Computed values

(10-10) facet of LaCl3, reaction LaI2* + Cl* → La vacancy + LaClI2(g) at a top La atom (originally bonded to 8 Cl), 1.96 nm² surface cell
functional: HSE06-D3(BJ)//r²SCAN+rVV10
remark: not checked against measurements
energy change on desorption of the etch product: 5.44 eV

(-111) facet of HfF4, reaction Hf(hfac)3* + F* → Hf vacancy + HfF(hfac)3(g) at a top Hf atom (originally bonded to 6 F), 1.78 nm² surface cell
functional: RPBE//r²SCAN+rVV10
remark: not checked against measurements; a state may be metastable
energy change on desorption of the etch product: -1.69 eV

chlorinated (-111) facet of m-HfO2 carrying 9.2 Cl per square nanometre, reaction Hf(acnac)2* + 2 Cl* → Hf vacancy + HfCl2(acnac)2(g) (acnac = 4-iminopent-2-en-2-olate) at a top Hf atom (originally bonded to 4 O and 3 Cl), 1.31 nm² surface cell
functional: rev-vdW-DF2//r²SCAN+rVV10
remark: not checked against measurements; includes the strain of a crowded layer; may include a rearrangement of the surface
energy change on desorption of the etch product: 1.82 eV

surface site with coordination number 5 on α-AlF3(01-12), reaction Al(CH3COO)2* + F* → Al vacancy + AlF(CH3COO)2(g) at a top Al atom (originally bonded to 5 F), 1.92 nm² surface cell
functional: RPBE//r²SCAN+rVV10
remark: not checked against measurements; a state may be metastable
energy change on desorption of the etch product: 2.65 eV

fluorinated (-111) surface of monoclinic HfO2 with 18.3 F atoms per nm², reaction Hf(CO)2* + 4 F* → Hf vacancy + HfF4(CO)2(g) at a top Hf atom (originally bonded to 6 F; already out on the surface, 6.3 Å from its lattice site), rebuilt surface geometry, in-plane cell area 1.31 nm²
functional: r²SCAN+rVV10
remark: not checked against measurements; the surface has many rebuilt forms, and lower ones may exist; the surface is metastable, as it has a lower form
energy change on desorption of the etch product: 2.97 eV